Computed values

1. amorphous In-Ga-Zn-O (In:Ga:Zn = 1:3:2), Zn atom (bonded to 4 O; 3.92 Å from the defect) at interstitial H (charge -1; as H on metal; nearest metals Ga at 1.8 Å, In at 2.1 Å, Ga at 2.5 Å, Zn at 2.6 Å and Ga at 2.6 Å): HSE06 on r²SCAN geometries (remark: such values missed their lab check; a learned potential made the glass; usually not the lowest form at this charge) zinc-67 quadrupolar coupling C_Q 28.1 MHz
2. single Au atom adsorbed on Cu(111) at a biaxial strain of −3%: PBEsol (remark: the same calculation in r2SCAN+rVV10 missed its lab check on metal adatoms) ΔE_ads from the free atom (negative = exothermic) -3.233 eV
3. silicon-rich hydrogenated amorphous silicon nitride (SiN:H) with 13% H (modelled as Si52N56H16), reaction Si-Si + NH3 → Si-NH2 + H-Si of one molecule with one Si-Si bond, at one 2.6 Å bond picked for a low transition state, with the attacked Si bonded to 2 N and 2 Si, and the leaving Si to 1 N and 3 Si at angles of 109°, 112° and 126° to the bond: transition-state theory on r²SCAN+rVV10 (remark: not checked against measurements; the glass is a bond-switching model; a higher saddle may lie on the way; no tunnelling or back reaction) log10 of the attempt frequency in s⁻¹ at 25 °C, including the zero-point energy factor 15.2, log10 of the reaction rate constant k in s⁻¹ at 400 °C, starting from the molecular precursor state beside the bond 5.7, log10 of the reaction rate per bond in s⁻¹ at 400 °C, in equilibrium with the gas at 1 bar 1.5, log10 of the attempt frequency in s⁻¹ at 400 °C, including the zero-point energy factor 13.7, log10 of the reaction rate constant k in s⁻¹ at 900 °C, starting from the molecular precursor state beside the bond 8.7, log10 of the reaction rate per bond in s⁻¹ at 900 °C, in equilibrium with the gas at 1 bar 3.1
4. the intermediate in the aqueous cleavage of the Si-Si bond of SiF3-SiH2PH2 (a cluster model of phosphorus-doped silicon) by HF, 3 further explicit waters, etchant at 1 mol/L, associative path; at this point: adduct: ωB97M-V/SMD//B3LYP-D4 WBI of the Si–Si bond to the leaving group 0.83, intrinsic atomic orbital partial charge on the central silicon atom 1.68 e, intrinsic atomic orbital (IAO) charge of the departing silicon 0.25 e, Wiberg bond order (WBO) of the new silicon–oxygen bond 0.32
5. outward diffusion of H at the Mo(100) surface, 1.3 H atoms/nm², from its most stable site 2.15 to 4.3 Å deep to that up to 2.15 Å deep, no tunneling: BEEF-vdW + harmonic transition-state theory on rescaled rev-vdW-DF2 geometries and vibrations (remark: the same calculation in rev-vdW-DF2 missed its lab check) log₁₀(k/s⁻¹) at 200 °C 9.6, log₁₀(k/s⁻¹) at 300 °C 10.3, log₁₀(k/s⁻¹) at 400 °C 10.7
6. Si–Si bond oxidation by H2O2 in the presence of HF in water (SiH2(OH)-SiH3 cluster model of Si), stepwise oxidation by 1 molar preassociated etchant with 3 added explicit waters: r²SCAN-D4/SMD//B3LYP-D4 (remark: this method missed its lab check) relative Gibbs energy of the pre-reactive complex (25 °C, separated reactants as zero) 12.0 kJ mol⁻¹, G(TS1) − ΣG(isolated reactants) at 25 °C (Si–O bond formation and 5 H transfers) 53.4 kJ mol⁻¹, ΔG(separated reactants → intermediate adduct) at 25 °C 40.3 kJ mol⁻¹, TS2 free energy at 25 °C referenced to infinitely separated reactants (Si-O bond making, Si-Si and O-O bond breaking, 2 H transfers) 50.9 kJ mol⁻¹, Gibbs free energy of the product complex relative to the separated reactants at 25 °C -513.5 kJ mol⁻¹
7. the reaction Al(EtCp)(CH3)2* → Al(CH3)2* + (EtCp)* on Al/Ir-terminated IrAl(110): optB88-vdW//rev-vdW-DF2 (remark: the same calculation in rev-vdW-DF2 missed its lab check; an adsorbate's ring lies on the surface, and has nearly left its metal) forward barrier Ea,fwd, referenced to the adsorbed reactant 0.47 eV
8. diamond cubic Si (Fd-3m), Au on Si's site next to Sb on Si's site, charge -1, spin 1/2, about Cs symmetry, nucleus: Si with 3 Si at 2.32 to 2.33 Å and 1 Au at 2.35 Å, 2.35 Å from the atom with the most spin: HSE06 (remark: rough, as it's sensitive to the k-mesh; the isotropic part lacks core polarization) Fermi-contact hyperfine coupling a for silicon-29 20.8 MHz, anisotropic HF interaction constant b for ²⁹Si (defined by A∥ = a + 2b) 0.49 MHz
9. bare (0001) face of beta-Si3N4, surface Si atom (bonded to 3 N and H; 0.4 Å below the adsorbate-free surface's top heavy atom; one of 3 alike) beside intact adsorbed trisilylamine, θ = 0.67 nm⁻²: r²SCAN on r²SCAN+rVV10 geometries (remark: the surface is metastable, as it has a lower form; at best metastable, as a reacted form is lower) ground-state Bader charge of Si 2.95 e, Si Bader charge (core-hole state, incl. hole charge) 2.72 e
10. amorphous In-Ga-Zn-O (In:Ga:Zn = 2:3:1), Zn atom (bonded to 5 O at 1.95 to 2.42 Å), quenched structure 7, no defects: LAK on r²SCAN geometries (remark: such values missed their lab check; a learned potential made the glass) zinc-67 quadrupolar coupling C_Q -21.1 MHz
11. tin in place of an nickel atom in amorphous Ni50Zr50, site average: PBEsol on r²SCAN geometries (remark: not checked against measurements; a learned potential made the glass; only 2 sites gave a value) E_sub (vs. bulk Sn and bulk Ni) 0.45 eV
12. ZrO2 (polar orthorhombic, No. 29) doped with Y on 6.25% of cation sites and H on 3.12% of anion sites, zero stress, single Zr30Y2O62H2 SQS, homogeneous polarization switching via Pbcm, O ions crossing the cation planes: r²SCAN+rVV10 cell volume per cation at the saddle point 33.34 Å3, computed band gap (at the transition state) 4.53 eV
13. Ru36Ta24N40 with an amorphous structure, rapidly cooled from the liquid state: PBEsol (remark: its elements have begun to separate, so it may depend on the cell's size; a learned potential made the glass) DOS at EF 0.49 states/(eV atom)
14. dissociation of adsorbed AlI3 into adsorbed AlI2 and I on Al/Rh-terminated RhAl(110) with 11.9 preadsorbed F atoms per nm², in-plane cell area 1.01 nm²: r²SCAN+rVV10//rev-vdW-DF2 (remark: the same calculation in rev-vdW-DF2 missed its lab check on clean surfaces' barriers; the layer has a lower arrangement that the search missed; the saddle has no imaginary mode on a rigid slab; the surface itself rearranges; counts from the reactant's rearranged layer; may include a further rebuilding of the surface; any barrier to entering the layer is left out) ETS relative to the gas-phase reactant -3.06 eV
15. α-alumina (R-3c, #167), vacancy-germanium pair (V_O–Ge_Al), net magnetization 1 μB (q = -2), 0 μB (q = -3): HSE06 (remark: the same atoms are lower as another defect) mass-weighted displacement ΔQ between charge states -2 and -3 2.34 amu^½ Å, maximum atomic displacement between charge states -2 and -3 0.19 Å
16. the reaction SiHCl3* → SiHCl2* + Cl* on Si-terminated tetragonal MoSi2(112) precovered with 5.6 I per nm², 1.24 nm² cell: rev-vdW-DF2 (remark: not checked against measurements; the surface itself rearranges; the layer rearranges into a higher form than its reference, and a lower one may exist; the search may have missed a lower arrangement of the layer) energy of reaction with all species adsorbed separately 0.51 eV